Computed values

At the DFT-r2SCAN level, HgPdF5 (space group C2/c) shows a hull distance of 32 meV atom⁻¹, an atomization energy per atom of 2.79 eV per atom, a crystal density of 6.54 g cm⁻³ and a SOC-corrected formation energy of -1.501 eV per atom. At the GW (G0W0 from r²SCAN) level, ordered AgGaTe1.5S0.5 (space group C2) shows a computed electronic band gap of 1.50 eV. According to DFT-r2SCAN, Sn-119 Mossbauer data on La6CoSn2S14 (space group P3) has an average isomer shift relative to CaSnO3 or SnO2 of 1.31 mm/s. At the DFT-r2SCAN level, TaFe4Ga (space group F-43m) shows a formation energy per atom of -0.06 eV per atom. According to r²SCAN+U, Zn2MnF6 (space group R3) has an in-plane electron effective mass m*ab of 0.49 m_0 and an electron effective mass along c of 0.51 m_0. According to DFT-r2SCAN, MgNb2Ir3 (space group P4/mmm) has a formation energy per atom of -0.55 eV per atom. According to r²SCAN+U, KVP4O12 (space group C2/m) has a dNN(P–O) of 1.47 angstrom, a dNN(V–O) of 1.96 angstrom and a dNN(K–O) of 2.74 angstrom. At the DFT-r2SCAN level, LaPtAu (space group Imm2) shows a volume of 23.4 A^3/atom. At the DFT-r2SCAN level, Ag5ZnAl6 (space group Cmmm) shows an Ag 4d projected DOS at the Fermi level (states/eV per Ag atom) of 0.085, a Zn 3d projected DOS at the Fermi level (states/eV per Zn atom) of 0.015 and an Al 3p projected DOS at the Fermi level (states/eV per Al atom) of 0.30. According to r²SCAN+rVV10, C12H18O2S (space group P-1) has an average QTAIM charge of C of 0.11 e, an average QTAIM charge of H of 0.06 e, an average QTAIM charge of O of -1.16 e and an average QTAIM charge of S of -0.04 e. According to DFT-r2SCAN, Sr2AuUS5 (space group Cmc2_1) has a local magnetic moment on U of 1.48 Bohr magnetons. According to DFT-r2SCAN, Ag2CoV2Se6 (space group C2/m) has a volume magnetization μ0M of 0.14 T and an electron spin polarisation at εF of 15 %. At the DFT-r2SCAN level, WMnRh2 (space group P4/mmm) shows a local magnetic moment on W of -0.69 Bohr magnetons, a local magnetic moment on Mn of 3.36 Bohr magnetons and a local magnetic moment on Rh of 0.06 Bohr magnetons. According to r²SCAN+U, CrTa2O5N (space group P1) has a computed minimum direct band gap of 2.14 eV and a computed band gap including spin-orbit coupling of 2.05 eV. According to DFT-r2SCAN, Sn-119 Mossbauer data on TiNbSnB (space group P-6m2) has an average isomer shift relative to CaSnO3 or SnO2 of 2.03 mm/s. According to r²SCAN+rVV10, K2CdSbH (space group P2_1/m) has an electron effective mass for density of states calculations of 0.60 m_0, a conduction-band effective DOS at 300 K of 1.2e+19 cm^-3, a gap to the next-higher conduction band of 0.95 eV, a hole eff. mass of 0.49 m_0, a mdh* of 3.1 m_0 and a Nv at 300 K of 1.4e+20 cm^-3. At the DFT-r2SCAN level, VNiGe (space group Pnma) shows a maximum spin moment within an atomic sphere of 1.72 Bohr magnetons and a ΔE (lowest non-altermagnetic order minus lowest altermagnetic order) of -67 meV per magnetic atom. At the DFT-r2SCAN level, Fe2CoPdN (space group P4/mmm) shows an average Bader volume of Fe of 9.9 Å^3, an average Bader volume of Co of 10.3 Å^3, an average Bader volume of Pd of 17.6 Å^3 and an average Bader volume of N of 8.5 Å^3. At the DFT-r2SCAN level, Y6Pt2S (space group P2_1/c) shows a net spin moment μS from a spin-orbit calculation of 1.08 μB per formula unit. According to DFT-r2SCAN, Ba2MgZn3Si4 (space group P-4m2) has a maximum ρλ over the transport axes of 166 ×10⁻¹⁶ Ω m². According to DFT-r2SCAN, Hf4Zr4In3 (space group Immm) has a volume of 22.4 A^3/atom. At the r²SCAN+rVV10 level, C11H12O4 (space group Cc) shows a volume of 8.3 A^3/atom. At the r²SCAN+rVV10 level, CsNa2Cl3 (space group Immm) shows a volume of 28.7 A^3/atom. At the DFT-r2SCAN level, Hf13S24 (space group P-1) shows a DOS at the Fermi level (SOC included) of 0.30 per eV per atom and a binding energy per atom relative to free atoms (SOC included) of 5.80 eV per atom.